Within r2SCAN, a neutral missing Au atom (VAu) (site 1 of 3) in orthorhombic Au3Pt (space group Pmm2, #25) (32 atoms per supercell) is found to have an average outward breathing displacement of the defect's nearest neighbours of -0.056 Å and a max. displacement of host atoms of 0.139 Å.

A neutral missing F atom (VF) in tetragonal gadolinium fluorosulfide (space group P4/nmm, #129) (24 atoms per supercell) was studied in PBEsol, where its average outward breathing displacement of the defect's nearest neighbours equals 0.002 Å and its max. displacement of host atoms equals 0.086 Å.

Within r2SCAN+D3(BJ), a neutral missing Se atom (VSe) in hexagonal ZrSSe (space group P6_3mc, #186) (24 atoms per supercell) is found to have an average outward breathing displacement of the defect's nearest neighbours of 0.065 Å and a max. displacement of host atoms of 0.067 Å.

A neutral Rh vacancy in Ti3Rh2NiGaAl2 (space group Amm2) (27-atom cell) was studied in r2SCAN, where its average outward breathing displacement of the defect's nearest neighbours equals -0.007 Å and its max. displacement of host atoms equals 0.176 Å.

Within r2SCAN, a neutral Sn vacancy in PtPdSn4 (space group P4/mmm) (24-atom cell) is found to have an average outward breathing displacement of the defect's nearest neighbours of 0.083 Å and a max. displacement of host atoms of 0.164 Å.

Within r2SCAN, a neutral missing Sr atom (VSr) (site 2 of 2) in rhombohedral CuSr2Ba (space group R3m, #160) (28 atoms per supercell) is found to have an average outward breathing displacement of the defect's nearest neighbours of -1.473 Å and a max. displacement of host atoms of 1.475 Å.

A neutral missing Pb atom (VPb) (site 2 of 4) in triclinic Pb8S4Se3Te (space group P-1, #2) (32 atoms per supercell) was studied in r2SCAN, where its average outward breathing displacement of the defect's nearest neighbours equals 0.076 Å and its max. displacement of host atoms equals 0.238 Å.

Within r2SCAN, a neutral missing Ba atom (VBa) (site 2 of 2) in trigonal Fe2MgBa3O9 (space group P-3m1, #164) (30 atoms per supercell) is found to have an average outward breathing displacement of the defect's nearest neighbours of 0.004 Å and a max. displacement of host atoms of 0.318 Å.

Within r2SCAN, a neutral missing Te atom (VTe) (site 3 of 6) in monoclinic ordered Sn0.125Ge0.875Te (space group Pm, #6) (32 atoms per supercell) is found to have an average outward breathing displacement of the defect's nearest neighbours of -0.739 Å and a max. displacement of host atoms of 3.460 Å.

A neutral Pt-on-Al antisite (PtAl) (next to 6 Al, 1 Ni, 3 Pt and 4 Rh) in rhombohedral Al4NiPtRh2 (space group R-3m, #166) (32 atoms per supercell) was studied in r2SCAN, where its average outward breathing displacement of the defect's nearest neighbours equals 0.032 Å and its max. displacement of host atoms equals 0.297 Å.

A neutral Pd-on-Pt antisite (PdPt) in rhombohedral PdPtGe4 (space group R-3m, #166) (24 atoms per supercell) was studied in r2SCAN, where its average outward breathing displacement of the defect's nearest neighbours equals -0.006 Å and its max. displacement of host atoms equals 0.006 Å.

A neutral Sc vacancy (site 2 of 4) in YScN2 (space group R3m) (48-atom cell) was studied in r2SCAN, where its average outward breathing displacement of the defect's nearest neighbours equals 0.179 Å and its max. displacement of host atoms equals 0.181 Å.